DFT results

Calculations on the reactant complex of the gas-phase abstraction Cu(iPr-amd) + CH3 → Cu(CH3CH(CH3)NC(CH3)NC(CH3)CH3) + CH4 (doublet; iPr-amd: N,N'-diisopropylacetamidinate) with PW6B95-D3(BJ)//ωB97X-D3(BJ) (remark: not checked against measurements) yield an enthalpy at 298 K with respect to the infinitely separated reactants of -113.2 kJ/mol.

Calculations on the product complex of the gas-phase ligand exchange MoF5 + BH3 → MoHF4 + BH2F (doublet) with PBE0-D3(BJ)//ωB97X-D3(BJ) (remark: not checked against measurements) yield an enthalpy at 298 K with respect to the infinitely separated reactants of -85.3 kJ/mol.

With PBE0-D3(BJ)//ωB97X-D3(BJ), we obtain for the pre-reaction complex for the gas-phase abstraction reaction InCl3 + SiCl3 → InCl2 + SiCl4 (doublet) (remark: not checked against measurements) an enthalpy at 298 K with respect to the infinitely separated reactants of -34.3 kJ/mol.

With ωB97M-V//ωB97X-D3(BJ), we obtain for the product complex of the gas-phase protolysis Ir(Me-amd)(CO)2 + N2H4 → Ir(NH2NH)(CO)2 + HMe-amd (singlet; HMe-amd: N,N'-dimethylacetamidine, Me-amd: N,N'-dimethylacetamidinate) (remark: not checked against measurements) an enthalpy at 298 K with respect to the infinitely separated reactants of -26.0 kJ/mol.

Calculations on the reactant complex of the gas-phase abstraction Ru(EtCp)(dmpd) + OH → Ru(cyclo[C(CH2CH2)CHCHCHCH])(dmpd) + H2O (doublet; dmpd: 2,4-dimethylpentadienyl) with ωB97M-V//ωB97X-D3(BJ) (remark: not checked against measurements) yield an enthalpy at 298 K with respect to the infinitely separated reactants of -134.8 kJ/mol.

Calculations on the reactant complex of the gas-phase oxidative addition Ru(CH2CHCHCH2)(CO)2 + NH3 → RuH(CH2CHCHCH2)(NH2)(CO)2 (singlet) with PBE0-D3(BJ)//ωB97X-D3(BJ) (remark: not checked against measurements) yield an enthalpy at 298 K with respect to the infinitely separated reactants of -100.0 kJ/mol.

With PBE0-D3(BJ)//ωB97X-D3(BJ), we obtain for an intermediate of the gas-phase ligand exchange Pt(MeCp)(CH3)3 + Al(CH3)2Cl → Pt(MeCp)(CH3)2Cl + Al(CH3)3 (singlet, with both the old and the new bonds) (remark: not checked against measurements) an enthalpy at 298 K with respect to the infinitely separated reactants of 30.2 kJ/mol.

With PBE0-D3(BJ)//ωB97X-D3(BJ), we obtain for the reactant complex of the gas-phase reaction Ru(C2H5)Cp(CO) + cyclo[NHSiH2NHSiH2] → RuH(cyclo[NSiH2NHSiH2])(C2H5)Cp(CO) (singlet; second reactant: a molecular model of a silazane ring of two Si; surface modeled: silicon nitride) (remark: not checked against measurements; a structure keeps a stray imaginary mode) an enthalpy at 298 K with respect to the infinitely separated reactants of -109.9 kJ/mol.